DFT results

compound	symmetry	system	functional	remark	result
Zn4SeS3	P-43m, #215	B at the S position, chemically ordered alloy	hybrid DFT (HSE06)	-	zero phonon line (electron capture at charge 0) 1.69 eV; relaxation energy (electron capture at charge 0) 0.46 eV; mean phonon energy (electron capture at charge 0) 29 meV; lower bound on the Huang Rhys factor (electron capture at charge 0) 15.9; classical barrier to nonradiative capture (electron capture at charge 0) 0.82 eV; emission peak if radiative (electron capture at charge 0) 1.23 eV
cristobalite-like GeSe2	I-42d, #122	Ir at the Ge position	r2SCAN+rVV10 with HSE06 band edges	-	zero phonon line (hole capture at charge -1) 1.23 eV; relaxation energy (hole capture at charge -1) 0.81 eV; classical barrier to nonradiative capture (hole capture at charge -1) 0.06 eV
cubic Dy2O3	-	Ru in an interstitial position	hybrid DFT (HSE06)	a lower state may be missing; this method missed its lab check on levels	zero phonon line (hole capture at charge +1) 3.59 eV; relaxation energy (hole capture at charge +1) 1.51 eV; mean phonon energy (hole capture at charge +1) 52 meV; lower bound on the Huang Rhys factor (hole capture at charge +1) 29.1; classical barrier to nonradiative capture (hole capture at charge +1) 0.71 eV; emission peak if radiative (hole capture at charge +1) 2.07 eV
InAl3As4	P-43m, #215	Zr at the Al position, chemically ordered alloy	DD-RSH-CAM	a lower state may be missing; this method missed its lab check on levels	zero phonon line (hole capture at charge 0) 1.38 eV; relaxation energy (hole capture at charge 0) 0.12 eV; emission peak if radiative (hole capture at charge 0) 1.26 eV; emission width at 300 K (hole capture at charge 0) 0.19 eV